{"compound": "a-InGaZnO4", "system": "O atom (bonded to 2 In and 1 Ga; to 2 In and 2 Ga without the defect; 2.08 Å from the defect) at interstitial H (charge -1; as a hydroxyl; nearest metals Ga at 2.5 Å, Ga at 2.7 Å, In at 2.7 Å, Zn at 2.7 Å and Ga at 2.8 Å)", "method": "HSE06 on r2SCAN geometries", "remark": "such values missed their lab check; a learned potential made the glass; it may ionize in a larger cell; metals trap two of the electrons, and in HSE06 such forms are almost never as stable as charge +1; includes a lasting rearrangement of the glass", "NQCC C_Q for ¹⁷O [MHz]": -4.50}
{"compound": "amorphous SiO2 with 4.1 Si-CH3 groups/nm²", "system": "C atom (in a molecule with no bond to the surface; bonded to 3 H and N; one of 8 alike) of intact adsorbed Zr(NMe2)4, adsorbed at a surface density of 0.69 × 10¹⁴ per cm²", "method": "r2SCAN ΔSCF on r2SCAN+rVV10 geometries", "remark": "not checked against measurements; one small patch, and a learned potential made the glass", "C 1s CLS (reference: C coordinated to 3 H and 1 N in a free Zr(NMe2)4 molecule) [eV]": -0.80, "C 1s core-level shift excluding final-state screening (vs. C coordinated to 3 H and one N in Zr(NMe2)4 gas) [eV]": -0.28, "final-state (screening) part of the C 1s shift (relative to C bonded to 3 H and N in gaseous Zr(NMe2)4) [eV]": -0.52}
{"compound": "amorphous HfO2 with 6.7 OH per nm²", "system": "benzoic acid adsorbed, 1.19 nm² cell", "method": "r2SCAN+rVV10", "remark": "not checked against measurements; one patch of a glass that a learned potential made", "molecular adsorption energy (negative if bound) [eV]": -1.76}
{"compound": "diamond cubic Si", "space_group": "Fd-3m", "system": "Bi(Si)–B(Si) complex, charge 0, atom: Bi with 1 B at 2.40 Å and 3 Si at 2.64 Å, part of the defect", "method": "HSE06 ΔSCF on r2SCAN geometries", "remark": "such values missed their lab check, which had only other elements; one k-point can split like atoms by about 0.3 eV; the frozen core may make Bi's shifts too large", "Bi 4f core-level binding energy shift relative to substitutional Bi on the Si site in charge state +1 [eV]": -0.40}
{"compound": "amorphous Al2O3 surface bearing 7.2 OH groups per nm²", "system": "reaction O-H* + Mo(NMe2)4 → O-Mo(NMe2)3* + HNMe2 (Mo(NMe2)4 = tetrakis(dimethylamido)molybdenum) at a full inhibitor layer of (dimethylamino)trimethylsilane (bound by SiMe3(NMe2) + H* → SiC3H9* + C2H7N; 2.7 per nm²), less one molecule per cell,, 1.11 nm² supercell", "method": "r2SCAN+rVV10", "remark": "its electronic state is in doubt; one patch of a glass that a learned potential made; the slab has a lower form", "Bader charge of the reacting O atom at the transition state [e]": -1.46, "Bader charge of the reacting H atom at the transition state [e]": 0.57, "Bader charge of the reacting Mo atom at the transition state [e]": 1.96, "Bader charge of the reacting N atom at the transition state [e]": -1.18}
{"compound": "reaction Ru(Cp)* → Ru(cyclo[CCHCHCHCH])* + H* on Ru(0001) precovered with 3.9 N per nm²", "system": "surface cell area 1.02 nm²", "method": "RPBE//rev-vdW-DF2", "remark": "the layer rearranges into a higher form than its reference, and a lower one may exist; the search may have missed a lower arrangement of the layer; it binds differently on the clean surface", "transition-state energy relative to that on the clean surface, both referenced to the gas phase [eV]": 0.21}